Calculated properties

When the (010) NaNi$_{17}$CuIn$_{36}$Sn$_5$ surface [P1, no. 1] is calculated with r2SCAN meta-GGA (remark: on the NiIn4 side of (010), C next to Ni, O to In and Ni), the dissociation barrier of adsorbed CO$_2$ (r2SCAN) is 0.50 eV, the CO$_2$ dissociated-state energy with the fragments next to each other (r2SCAN meta-GGA) is -0.27 eV and the r2SCAN transition-state energy for CO$_2$ dissociation is 0.41 eV.